formula	case	theory	remark	shortest Ni–C interatomic distance involving the solute [angstrom]	shortest Ni–Si interatomic distance involving the solute [angstrom]	shortest Ni–Mo interatomic distance involving the solute [angstrom]	Bader charge of the Ni solute [e]	Hirshfeld spin moment of the Ni solute [μB]	Voronoi polyhedral volume of the Ni solute atom [Å^3]
Ni-segregated Mo(110)/3C-SiC(111) coincidence interface, Si-terminated	most favorable segregation site, 1 solute per 0.84 nm², supercell with 6:5 surface cells, rotation angle 19.5°, in-plane strains in SiC of 2.3% and 0.2%	r2SCAN meta-GGA	an idealized interface, with no sites tried inside the SiC	2.33	2.40	2.44	-0.28	0.00	15.7